Computed values

According to HSE06, a neutral S vacancy (site 1 of 6) in MgCdZn4S6 [P3m1] (36-atom cell) has an average outward movement of the atoms coordinating the defect site of -0.068 angstrom and a maximum change in position of a host atom of 0.734 angstrom.

According to r2SCAN, a neutral As-on-Nb antisite (site 3 of 5) in TaNb5As2P4 [P1] (48-atom cell) has an average outward movement of the atoms coordinating the defect site of 0.059 angstrom and a maximum change in position of a host atom of 0.102 angstrom.

According to r2SCAN, a neutral vacancy on the P sublattice (next to 1 Al and 3 In) in In₃Al₂P₃Sb₂ [Cm, no. 8] (supercell of 30 atoms) has an average outward movement of the atoms coordinating the defect site of -0.262 angstrom and a maximum change in position of a host atom of 0.357 angstrom.

At the r2SCAN level, a neutral Ag vacancy in AgCu2 [Fd-3m] (24-atom cell) shows an average outward movement of the atoms coordinating the defect site of -0.014 angstrom and a maximum change in position of a host atom of 0.080 angstrom.

According to r2SCAN, the neutral vacancy (site 2 of 2) in dhcp Al [P6₃/mmc, no. 194] (supercell of 36 atoms) has an average outward movement of the atoms coordinating the defect site of -0.026 angstrom and a maximum change in position of a host atom of 0.041 angstrom.

According to r2SCAN, a neutral Sn-on-Au antisite defect (5-fold site) in Ba₂Au₃Sn₄Ge [P4̄m2, no. 115] (supercell of 30 atoms) has an average outward movement of the atoms coordinating the defect site of 0.152 angstrom and a maximum change in position of a host atom of 0.231 angstrom.

According to r2SCAN, a neutral P vacancy (site 2 of 7) in In7AlP7As [Pm] (32-atom cell) has an average outward movement of the atoms coordinating the defect site of -0.187 angstrom and a maximum change in position of a host atom of 0.638 angstrom.

According to r2SCAN, a neutral vacancy on the N sublattice (next to 6 Ta) in Ta₂WCN₂ [P3m1, no. 156] (supercell of 24 atoms) has an average outward movement of the atoms coordinating the defect site of 0.015 angstrom and a maximum change in position of a host atom of 0.019 angstrom.

At the PBEsol level, a neutral vacancy on the Co sublattice (next to 4 Al and 8 Co) in Co₆AlSi [P4/mmm, no. 123] (supercell of 32 atoms) shows an average outward movement of the atoms coordinating the defect site of 0.005 angstrom and a maximum change in position of a host atom of 0.042 angstrom.

At the r2SCAN level, a neutral In vacancy (next to 2 As and 2 Sb) in In4PAs2Sb [P1] (32-atom cell) shows an average outward movement of the atoms coordinating the defect site of -0.439 angstrom and a maximum change in position of a host atom of 0.629 angstrom.

According to r2SCAN, a neutral vacancy on the P sublattice in In₄N₂PAs [P4̄2m, no. 111] (supercell of 32 atoms) has an average outward movement of the atoms coordinating the defect site of -0.239 angstrom and a maximum change in position of a host atom of 0.457 angstrom.

At the r2SCAN level, a neutral Sn-on-Ga antisite defect (4-fold site) in La₂Cu₄Ga₃Sn [P4̄m2, no. 115] (supercell of 30 atoms) shows an average outward movement of the atoms coordinating the defect site of 0.096 angstrom and a maximum change in position of a host atom of 0.102 angstrom.